{"compound": "Ni-for-Si substitution at the Σ5 (210)[001] STGB of fluorite NiSi2", "system": "on an Si site 2.0 Å from the boundary plane, one antisite atom per 1.30 nm²", "method": "r²SCAN", "remark": "not checked against measurements", "solute segregation energy, referenced to a substitutional site in bulk NiSi2 (negative values favour segregation) [eV]": 0.15}